Crystal & Symmetry & Case & Functional & Remark & Result \\
\hline
TiVCr2N4 & Pmmm & at 4 GPa & GGA-PBEsol & doubtful & DOS within ~0.2 eV of E$_{F}$ 0.496 states/eV per atom; spin polarization around the Fermi energy -11.18 %; max. atomic spin moment m$_{s}$ 2.190 Bohr magnetons \\
orthorhombic Au$_{3}$In$_{2}$Pd$_{3}$ & Pmmm, #47 & uniaxial ε_[001] = -1.5%, ε$_{⊥}$ = 0 & GGA-PBEsol & - & elastic strain energy 2.315 meV per atom; uniaxial stress (+ tensile, − compressive) -3.025 GPa \\
tetragonal Al$_{2}$FeIr$_{2}$PdTi$_{2}$ & P$\bar{4}$m2, #115 & - & TM & - & DOS within ~0.2 eV of E$_{F}$ 0.436 states/eV per atom; spin polarization around the Fermi energy 32.86 %; max. atomic spin moment m$_{s}$ 0.787 Bohr magnetons \\
monoclinic C$_{6}$N$_{6}$O$_{3}$ & P2$_{1}$, #4 & P = 2 GPa & MS0 & doubtful & direction-averaged hole mass m$_{h}$ (harmonic mean) 3.584 m_0 \\